Calculated properties

compound  space group  case  method  remark  energy of substitution [eV]
HfNi2Si2  I4/mmm  Sb substituting for Ni, 1 in 10  r²SCAN+rVV10  -  4.32
YSc4O  Cmcm  In replacing Y (In_Y), 1 out of 4  BEEF-vdW  -  -0.90
Ga6Al2Se5S3  P3m1  Te substituting for S (site 2 of 3), 1 in 9  r²SCAN+D3(BJ)  -  0.83
Ba3SrTa2O9  P-3m1  H replacing O (H_O) (6-fold site), 1 out of 27  r²SCAN+D3(BJ)-ATM  -  5.74
MgBeCd2Te4  P1  As replacing Te (As_Te) (site 1 of 4), 1 out of 16  r²SCAN  -  1.68
Zr3Co2PtAl3  P-62m  Ru replacing Co (Ru_Co), 1 out of 6  GGA-PBEsol  -  -0.10
Sr2PtH4  I4/mmm  Rh replacing Pt (Rh_Pt), 1 out of 5  GGA-PBEsol  -  2.00
Ba2Au3CuAs4  C222  Cd replacing Au (Cd_Au) (5-fold site), 1 out of 9  r²SCAN+SOC  doubtful: it includes the strain energy of another functional's geometry  0.23
Zr2Pt2GaBi  I-42d  Si replacing Ga (Si_Ga), 1 out of 4  GGA-PBEsol  -  0.57
La2Cu2Ga  P4/mbm  In substituting for Ga, 1 in 6  r²SCAN  -  -0.27
wurtzite GaP  -  B replacing Ga (B_Ga), 1 out of 18  r²SCAN+rVV10  -  1.20
Pb2TiSnO6  R3  In replacing Pb (In_Pb) (site 2 of 2), 1 out of 8  r²SCAN+rVV10  doubtful: it includes the strain energy of another functional's geometry  1.22